Computed values

1. Rb2AgCuBr4Cl2 (I4/mmm, no. 139): r²SCAN+U+rVV10 volume 27.4 Å³ per atom
2. MgMnP2O7 (P21/c, no. 14): r²SCAN+U volume 11.4 Å³ per atom